Calculated properties

crystal & symmetry & case & theory & surface energy γ [J m⁻²] \\
\hline
WSnTe₄ & No. 74 & (110) facet, 5.6 Å thick layer & DFT-r2SCAN & 0.2 \\